Computed values

| Compound | Space group | System | Theory | Remark | Result |
|---|---|---|---|---|---|
| amorphous mixed oxide of indium, gallium and zinc in the atomic proportions 4:1:1 | - | O atom (bonded to 2 In and 1 Ga; 3.31 Å from the defect) at an O vacancy holding one H (charge -1; as H on metal; the missing O was bonded to 4 In; nearest metals Ga at 1.7 Å, In at 1.7 Å, In at 1.8 Å, In at 3.2 Å and Zn at 3.6 Å) | LAK on r2SCAN geometries | such values missed their lab check; a learned potential made the glass; it may ionize in a larger cell; metals trap two of the electrons, and in HSE06 such forms are almost never as stable as charge +1 | C_Q(¹⁷O) 3.81 MHz |
| fluorinated bixbyite In2O3(111), with 3.4 F per nm² | - | top In atom (originally bonded to 3 O and 3 F) carrying 1 Me2amd (the surface has 1 F fewer; Me2amd = N,N'-dimethylacetamidinate), 1.78 nm² cell | r2SCAN+rVV10 | a state may be metastable | Bader charge q of the indium atom 1.92 e; Σq_Bader over the ligands -0.44 e; Δz(In), outward positive 0.13 Å; bond length from the In atom to its nearest bonded surface atom 2.09 Å; number of surface bonds retained by the In atom 5 |
| Co-for-Rh substitution at the Σ5 (310)[001] symmetric tilt grain boundary in RhAl of CsCl type | - | most compressed Rh substitutional site, solute coverage 1/0.84 nm⁻² | r2SCAN meta-GGA | not checked against measurements | energy change on moving the solute from a substitutional site in bulk RhAl to the segregation site 0.03 eV |
| amorphous Si3N4 film surface with NH2 and NH site densities of 4.3 and 4.3 nm⁻², respectively | - | reaction [C2F3O2]* + Ru(EtCp)2 → EtCp* + [C2F3O2]Ru(EtCp) (Ru(EtCp)2 = bis(ethylcyclopentadienyl)ruthenium) at a full inhibitor layer of CF3COOH (bound by CF3COOH + NH2* → C2O2F3* + NH3; 3.4 per nm²), cell footprint 1.16 nm² | r2SCAN+rVV10 | not checked against measurements; a structure isn't fully relaxed; from a constrained structure, not a true saddle; its edge-sharing tetrahedra may be unusually reactive; one patch of a glass that a learned potential made; other bonds change too; the slab has a lower form | transition-state energy referenced to the reactants at infinite separation 5.11 eV; E_TS − E_IS, with the adsorbed state as initial state (IS) 5.89 eV |
| hexagonal CW | P-6m2, No. 187 | vacancy-assisted Si migration, on the C sublattice, in a pair with one C vacancy | HSE06 on r2SCAN geometries | not checked against measurements; a hybrid on so coarse a k-mesh is unreliable in a metal; activation energies built on it missed their lab check | barrier to migration parallel to the (001) plane 4.07 eV |
| the gas-phase reaction TaMe5 + HF → TaMe4F + CH4 | - | - | PBE0-D3(BJ) | - | absolute value of the TS imaginary frequency 175 1/cm; breaking F-H bond length in the transition state 1.010 Å; breaking Ta-C bond length in the transition state 2.317 Å; C-H distance of the forming bond at the TS 1.594 Å; Ta-F distance of the forming bond at the TS 2.362 Å |
| Ge(100) (2×1) surface with two H per dimer, one on each dimer atom | - | reaction Ge-H* + MoO2Cl2 → Ge-Cl* + MoHO2Cl (ligand's swap with surface hydrogen), cell cross-section 1.28 nm² parallel to the surface | transition-state theory on HSE06-D3(BJ)//r2SCAN+rVV10 | not checked against measurements; the products lie above the transition state | log10 of the reaction rate per free site in s⁻¹ from the gas at 1 Torr and 100 °C -2.2; log10 of the reaction rate per free site in s⁻¹ from the gas at 1 Torr and 200 °C -1.6; log10 of the reaction rate per free site in s⁻¹ from the gas at 1 Torr and 300 °C -1.2; log10 of the reaction rate per free site in s⁻¹ from the gas at 1 Torr and 400 °C -0.9; base-10 logarithm of the rate constant (s⁻¹) at 100 °C, with the adsorbed state as the initial state 1.2; base-10 logarithm of the rate constant (s⁻¹) at 200 °C, with the adsorbed state as the initial state 3.6 |
| the aqueous cleavage of the Si-O bond of SiF3-OSi(OH)3 (a cluster model of SiO2) by NH3 | - | 3 further explicit waters, etchant at 1 mol/L, associative path | PBE0-D3(BJ)/SMD//B3LYP-D4 | this method missed its lab check; the change with temperature is unreliable | log10 of the per-bond transition state theory rate in s⁻¹ at 80 °C in 1 M etchant 2.3 |
| orthorhombic Ni2Si(111) | Pnma, No. 62 | outer planes as cut: Ni/Ni/Si/Si at depths of 0.0/0.2/0.7/0.9 Å, axes: 5.0 × 3.7 × 7.0 Å | optB88-vdW//rev-vdW-DF2 | not checked against measurements | surface energy γ (at mid-range chemical potentials) 1.97 J/m2 |
| orthorhombic IrZr | Cmcm, No. 63 | crystal structure from r2SCAN, cell edges a, c, b in order of increasing length | r2SCAN + SOC | - | ballistic-limit conductance per cross-sectional area, current crossing the (001) plane 0.336 ×10¹⁵ S/m²; ballistic-limit conductance per cross-sectional area, current crossing the (100) plane 0.594 ×10¹⁵ S/m²; ballistic-limit conductance per cross-sectional area, current crossing the (010) plane 0.184 ×10¹⁵ S/m²; ballistic-limit conductance per cross-sectional area, current crossing the (110) plane 0.587 ×10¹⁵ S/m²; ballistic-limit conductance per cross-sectional area, current crossing the (101) plane 0.528 ×10¹⁵ S/m²; ballistic-limit conductance per cross-sectional area, current crossing the (011) plane 0.330 ×10¹⁵ S/m² |
| the reaction Al(acac)I* → AlI* + acac* on Al-terminated θ-CuAl2(001) | - | acac: acetylacetonate | RPBE//rev-vdW-DF2 | the surface itself rearranges | E_a from the adsorbed reactant 1.05 eV |
| gaseous SeHMe | - | name: hydrido(methyl)selenium | ωB97M-V//ωB97X-D3(BJ) | - | positive-ion energy change on relaxing from the neutral's geometry -0.02 eV |
| Si(001)-(2×1), bare except at the reaction site | - | reaction CH3* + H* → CH4(g) (recombinative desorption) at neighbouring atoms of two dimers in one row (Ge-CH3 and Ge-H), cell cross-section 2.36 nm² parallel to the surface | rev-vdW-DF2//r2SCAN+rVV10 | not checked against measurements; the reference surface relaxed to a lower form | reaction energy with products at infinite separation 0.38 eV; reaction energy to the adsorbed products, before desorption 0.22 eV; energy cost of desorbing the gaseous product from the surface 0.16 eV |
| gas-phase dissociative ionization e⁻ + HiPr-amd → (CH3)2CHNC(CH3)NH + iPr⁺ + 2 e⁻ | - | parent molecule: N,N'-diisopropylacetamidine | B2GP-PLYP-D3(BJ)//ωB97X-D3(BJ) | this method's mean absolute error is over its lab check's limit | thermodynamic threshold (T = 0 K) 10.77 eV |
| dissociation of VO2F into VOF and O in the gas phase | - | - | PBE0-D3(BJ)//ωB97X-D3(BJ) | not checked against measurements | 0 K bond dissociation energy 5.18 eV |
| HfO2(-111) (monoclinic, hydroxylated, terminal OH 2.3/nm², bridging OH 2.3/nm²) | - | band of the bend of CH bonded to two C (mixed with the bend of OH bonded to two Hf; the 8th highest in wavenumber of 9 such; one mode per cell) at the reacting site after the step OH* + aniline → NHPh* + H2O, cell covering 1.3 square nanometres | r2SCAN+rVV10 | not checked against measurements; the product may have lower forms | infrared band strength per cell for out-of-plane polarisation 0.1 km/mol |
| wurtzite GaN with Sc on 50% of the cation sites | - | (0001) film at +2% biaxial strain, one quasi-random Ga24Sc24N48 cell, lowest unconstrained path found for polarization reversal in 48 formula units | GGA-PBEsol | not checked against measurements | ΔE_sw (switching barrier) 38.9 meV per formula unit |
| bare Cu(111) versus amorphous HfO2 with 6.7 OH per nm² | - | initial uptake of (cyclopentadienyl)tris(dimethylamido)hafnium after the inhibitor pyrrole (100 Pa; a full layer wherever it stays), precursor at 10 Pa | transition-state theory on rev-vdW-DF2//r2SCAN+rVV10 (no better than guessing on published processes) | this method missed its lab check on sticking probabilities; first steps on ideal surfaces, not a film's selectivity; one patch of a glass that a learned potential made; this approach missed its lab check on selectivity; uptake on Cu(111) is rough; uptake on HfO2 is rough | log10 of the relative uptake rate on Cu(111) versus HfO2 at 150 °C -1.6 |
| isolated neutral Cr–Mo atom pair | - | lowest-energy electronic solution found | scalar-relativistic r2SCAN | - | HOMO energy at 2 Å -4.64 eV |
| otherwise H-terminated 4H-SiC(0001) | - | reaction SiH3* + H* → SiH2* + H2(g) (elimination from an adsorbed fragment; the group's H leaves with the other site's H, and its Si atom bonds to that site) at two neighbouring top atoms (Si-SiH3 and Si-H), calculated in a cell of 0.98 square nanometers | HSE06-D3(BJ)//r2SCAN+rVV10 with a ωB97M-V cluster correction | not checked against measurements | reaction energy ΔE with the products at infinite separation 1.65 eV; reaction energy (to the adsorbed products, before desorption) 1.60 eV; ΔE for desorption of the volatile product 0.05 eV |
| crystalline Si3Ge (P-4m2) with 7.5×10²⁰ cm⁻³ of Al impurities at 2.08% Si-site occupancy | - | ordered alloy, periodic array of neutral dopants, site beside 2 Si and 2 Ge, at the undoped r2SCAN lattice, site symmetry mm2, no spin-orbit coupling | LAK on r2SCAN geometries | not checked against measurements; another form is close in energy, and other methods may prefer it | rms hole–impurity matrix element times supercell volume at momentum transfer 0.57 Å⁻¹, 0.32 eV from the band edge 88 eV Å³ |
| monoclinic ordered In0.125Al0.875N | Cm, No. 8 | Fe replacing Al, ordered-alloy cell, site 2a, N coordination number 4, mean interatomic distance to these N atoms 1.91 Å | r2SCAN with HSE06 band edges | a charge may not be stable; this method missed its lab check | maximum stable charge state 2 e |
| dangling bond on nitrogen bridging two silicon atoms, with hydrogen introduced, near the interface of a Si3N4 film on (001)-oriented Si | - | depth in a-Si3N4 = 3.4 Å, relative to interface 1 | HSE06 hybrid DFT | one site in one model; a lower structure may be missing; not checked against measurements | binding energy of H relative to a free H atom (positive if bound), charge state 0 before and after binding 4.51 eV; E_b vs. free H atom (E_F = E_V of Si, positive if bound) 4.22 eV; binding energy relative to an isolated H atom with the Fermi level at Si midgap (positive = bound) 3.66 eV; energy required to remove H as a free atom with E_F at the bottom of the Si conduction band 3.10 eV |
| polar Pca2₁ phase of ZrO2 with 3.12 cat.% Sc and F on 1.56% of anion sites | - | zero pressure, one Zr31ScO63F SQS | r2SCAN meta-GGA | - | mean static dielectric constant at fixed strain 25.4; κ along the long axis a (static, fixed strain) 21.6; static dielectric constant along b at fixed strain 27.3; ε_c at fixed strain (static, polar axis) 27.2 |
| gas-phase ion-pair formation e⁻ + WO(OMe)2 → W(OMe)2⁺ + O⁻ + e⁻ | - | - | PBE0-D3(BJ)//ωB97X-D3(BJ) | not checked against measurements | thermodynamic threshold (T = 0 K) 12.31 eV |
| the aqueous cleavage of the Si-H bond of Si(SiH3)(SnH3)(OH)-H (a cluster model of SiGeSn) by HF2⁻ | - | 3 further explicit waters, etchant at 1 mol/L, direct path with no adduct | ωB97M-V/C-PCM//B3LYP-D4 | this method missed its lab check; the change with temperature is unreliable; a lower path may exist | log10 of the per-bond transition state theory rate in s⁻¹ at 80 °C in 1 M etchant -6.7 |
| electron-induced ion-pair dissociation of gaseous Fe(CO)2 into CO⁺ and Fe(CO)⁻ | - | - | CCSD(T)//ωB97X-D3(BJ) | not checked against measurements; some of this molecule's thresholds have a large triples correction; spin-contaminated | thermodynamic threshold (T = 0 K) 14.45 eV |
| bare Cu(111) | - | surface Cu atom (bonded to 9 Cu, and to N of the adsorbate; 0.3 Å above the adsorbate-free surface's top heavy atom; one of 3 alike) beside intact adsorbed HfCp(NMe2)3, coverage 0.67 per nm² | r2SCAN ΔSCF on r2SCAN+rVV10 geometries | its lab check passed, but had no case like this | Cu 2p3/2 core-level binding energy relative to E_F (calibrated against one experimental peak) 932.58 eV; Cu 2p3/2 BE shift from the substrate signal -0.22 eV; initial-state term of ΔE_B(Cu 2p3/2) relative to the substrate line -0.19 eV; core-hole screening contribution to the Cu 2p3/2 BE shift relative to the substrate signal -0.03 eV |
| α-cristobalite SiO2(101) surface with 4.9 single silanol groups per nm² | - | Cl atom (in Cl3H3MoN2; bonded to Mo; accepting 2 H bonds from O) of the adsorbed product of the step O-MoCl4* + N2H4 → O-MoCl3(NHNH2)* + HCl (earlier: MoCl5 binds at O-H and loses Cl as HCl), coverage 0.61 × 10¹⁴ cm⁻² | HSE06 ΔSCF on r2SCAN+rVV10 geometries | its lab check passed, but had no case like this; the product may have lower forms | chlorine 2p3/2 ionisation energy referred to the adsorbate-free surface's vacuum level after calibration against a single measured line 204.09 eV |
| amorphous Al2O3 with 7.2 OH groups/nm² | - | surface Al atom (bonded to 6 O; 2.8 Å below the surface's top heavy atom) | r2SCAN on r2SCAN+rVV10 geometries | one small patch, and a learned potential made the glass; the surface is metastable, as it has a lower form | Bader charge on Al in the ground state 2.51 e; Bader charge on Al in the core-hole state, including the charge of the hole 2.97 e |
| a free-standing (011) film of 10 cation layers cut from monoclinic (P21/c) Hf0.5Zr0.5O2 | - | Hf and Zr in alternate planes, bare | r2SCAN+rVV10 | not checked against measurements | interlayer separation Δz between cation planes 1 and 2 (plane 1 at the surface, two-face average) 1.270 Å; interlayer separation Δz between cation planes 2 and 3 (plane 1 at the surface, two-face average) 2.272 Å; interlayer separation Δz between cation planes 3 and 4 (plane 1 at the surface, two-face average) 1.493 Å; interlayer separation Δz between cation planes 4 and 5 (plane 1 at the surface, two-face average) 2.165 Å; interlayer separation Δz between cation planes 5 and 6 (plane 1 at the surface, two-face average) 1.520 Å |
| cubic AlZr3 | Pm-3m, No. 221 | V_Zr-V_Al divacancy | GGA-PBEsol | not checked against measurements | pairing energy (Al vacancy and Zr vacancy, isolated defects minus complex) 0.16 eV |